formula, symmetry, case, method, remark, formation energy E_f [eV]
Nb3CN2, P-6m2, "neutral Nb vacancy (site 3 of 3), 48-atom supercell, elemental reference states", DFT-PBEsol, -, 4.44
InPd6Mn, P4/mmm, "neutral In vacancy, 32-atom supercell, elemental reference states", DFT-r2SCAN, -, 3.26
Zn2MgS3, I-4m2, "neutral Mg vacancy, 30-atom supercell, elemental reference states", DFT-r2SCAN, -, 6.09
GaNbF6, P312, "neutral O interstitial, 24-atom supercell, elemental reference states", DFT-r2SCAN, doubtful: it includes the strain energy of another functional's geometry, -2.80
Bi3Ba7O2, I4/mmm, "neutral Bi vacancy (9-fold site), 24-atom supercell, elemental reference states", DFT-HSE06, doubtful: it includes the strain energy of another functional's geometry, 3.97
AlAu2Y3, P4/mmm, "neutral antisite Al on the Au sublattice, 24-atom supercell, elemental reference states", DFT-r2SCAN, doubtful, 1.09
NiTa3, Pm-3n, "neutral N interstitial, in the nickel-rich limit, using a cell of 32 atoms", DFT-r2SCAN, -, -0.61
Y3Si, Pnma, "neutral Si vacancy, in the yttrium-rich limit, using a cell of 32 atoms", DFT-PBEsol, -, 0.86
TiHf2SiO8, Cmm2, "neutral O vacancy (site 3 of 4), 24-atom supercell, elemental reference states", MACE-MPA-0 (machine-learned potential), -, 5.37
AlIrTa, P-62m, "neutral antisite Ta on the Al sublattice, 27-atom supercell, elemental reference states", PET-MAD-S 1.6 (machine-learned potential), -, 1.33
Ag4La3Mg, P4/mmm, "neutral Ag vacancy (13-fold site), 32-atom supercell, elemental reference states", DFT-PBEsol, doubtful: the cell's symmetry or starting geometry may have kept it from a lower structure, 0.94
W3Ta5, P4/mmm, "neutral antisite W on the Ta sublattice (site 1 of 3), in the tantalum-rich limit, using a cell of 32 atoms", DFT-r2SCAN, -, 0.26
Pt9TiHf2, P4/mmm, "neutral N interstitial, 24-atom supercell, elemental reference states", DFT-HSE06, doubtful: it includes the strain energy of another functional's geometry, 2.91
Hf2SSe3, P3m1, "neutral S vacancy, 24-atom supercell, elemental reference states", DFT-PBEsol, doubtful: it includes the strain energy of another functional's geometry, 4.18
In6P2As3Sb, Pmm2, "neutral In vacancy (site 2 of 4), 24-atom supercell, elemental reference states", N12, doubtful: it includes the strain energy of another functional's geometry, 3.74
Mo2ULi2O10, P-1, "neutral O vacancy (site 2 of 5), 30-atom supercell, elemental reference states", MS2, doubtful: it includes the strain energy of another functional's geometry, 4.94
FeLa2BaS5, I4/mcm, "neutral Fe vacancy, 36-atom supercell, elemental reference states", DFT-HSE06, doubtful: it includes the strain energy of another functional's geometry, 2.12
Al2InN3, Cc, "neutral N vacancy (site 1 of 3), 36-atom supercell, elemental reference states", PET-OMat-S (machine-learned potential), -, 2.43
AlCuPtIr, F-43m, "neutral Pt vacancy, 32-atom supercell, elemental reference states", LAK, doubtful: it includes the strain energy of another functional's geometry, 1.39
VSnS4, P2/c, "neutral S vacancy (next to 2 Sn and 1 V), 24-atom cell, from the pure elements", SevenNet-0 (machine-learned potential), doubtful: it includes the strain energy of another functional's geometry, 0.53
Cu6Ni6La, C2/m, "neutral Cu vacancy (site 2 of 3), 26-atom supercell, elemental reference states", BEEF-vdW, doubtful: it includes the strain energy of another functional's geometry, 0.89
CoTiSi, P4/nmm, "neutral Co vacancy, 24-atom supercell, elemental reference states", DFT-r2SCAN, -, 2.08
La6As3TeSe2, P-1, "neutral As vacancy (site 2 of 2), 36-atom supercell, elemental reference states", r²SCAN+SOC, doubtful: it includes the strain energy of another functional's geometry, 4.57
MnLaSiN, P4/nmm, "neutral B interstitial, 32-atom supercell, elemental reference states", DFT-r2SCAN, -, -0.05